According to SevenNet-l3i5 (machine-learned potential), a neutral lithium-site vacancy (4-fold site) in Cs$_{2}$Li$_{2}$TiO$_{4}$ [P-1, no. 2] (36-atom cell, from the pure elements) has a defect formation enthalpy ΔH$_{f}$ of 3.14 eV.
According to PET-OMat-S (machine-learned potential), neutral antisite gallium on the tellurium sublattice in CuGa$_{2}$Te$_{4}$ [I-42m, no. 121] (35-atom cell, from the pure elements) has a defect formation enthalpy ΔH$_{f}$ of 1.02 eV.
At the r2SCAN+D3(BJ) level, a neutral palladium-site vacancy (next to 11 Pd and 1 Si) in Pd$_{5}$Si [Cmcm, no. 63] (36-atom cell, Si-rich) shows a defect formation enthalpy ΔH$_{f}$ of 0.63 eV.
According to TM, neutral antisite zirconium on the strontium sublattice in Sr$_{2}$ZrSnO$_{6}$ [C2/m, no. 12] (30-atom cell, from the pure elements) (remark: doubtful: it includes the strain energy of another functional's geometry) has a defect formation enthalpy ΔH$_{f}$ of 2.41 eV.
At the SevenNet-0 (machine-learned potential) level, a neutral Al-on-Sc antisite (site 1 of 2) in Sc3In2AlN6 [P-3m1] (36-atom cell, from the pure elements) shows a defect formation enthalpy ΔH$_{f}$ of 1.91 eV.
At the OFR2 level, a neutral scandium-site vacancy in ScRu$_{2}$P$_{2}$ [I4/mmm, no. 139] (25-atom cell, from the pure elements) (remark: doubtful: it includes the strain energy of another functional's geometry) shows a defect formation enthalpy ΔH$_{f}$ of 2.92 eV.
At the SevenNet-l3i5 (machine-learned potential) level, a neutral molybdenum-site vacancy (site 3 of 3) in TaMo$_{3}$Se$_{6}$Te$_{2}$ [P1, no. 1] (24-atom cell, from the pure elements) (remark: doubtful: it includes the strain energy of another functional's geometry) shows a defect formation enthalpy ΔH$_{f}$ of 3.06 eV.
According to PET-OMat-S (machine-learned potential), a neutral Se-on-Te antisite (site 1 of 2) in Ge4SeTe3 [Cm] (24-atom cell, from the pure elements) has a defect formation enthalpy ΔH$_{f}$ of -0.16 eV.
According to HSE06, a neutral yttrium-site vacancy in YTaAl [P4/nmm, no. 129] (24-atom cell, from the pure elements) (remark: doubtful: it includes the strain energy of another functional's geometry) has a defect formation enthalpy ΔH$_{f}$ of 3.82 eV.
According to HSE06, a neutral Ge vacancy (site 1 of 5) in Sn2Ge5Se2Te5 [Cm] (42-atom cell, from the pure elements) (remark: doubtful: it includes the strain energy of another functional's geometry) has a defect formation enthalpy ΔH$_{f}$ of 0.54 eV.
At the rVV10 level, neutral antisite molybdenum on the titanium sublattice (6-fold site) in Ti$_{2}$Mo$_{2}$S$_{7}$Te [P3m1, no. 156] (36-atom cell, from the pure elements) (remark: doubtful: the cell isn't fully relaxed) shows a defect formation enthalpy ΔH$_{f}$ of 1.51 eV.
At the r²SCAN level, neutral antisite manganese on the iron sublattice in Mn$_{2}$FeAl [F-43m, no. 216] (32-atom cell, from the pure elements) shows a defect formation enthalpy ΔH$_{f}$ of -0.18 eV.